{"formula": "hydroxylated α-quartz SiO2(0001) (9.7 geminal silanols/nm²)", "case": "etch step (*O)SiF3 + FNO(g) → *ONO + SiF4(g) (FNO breaking the last Si-O back bond; once the site has reacted with 1 HF), simulation cell of 1.44 nm²", "xc": "r2SCAN+rVV10", "equilibrium length of the product's new O-N bond [angstrom]": 1.42}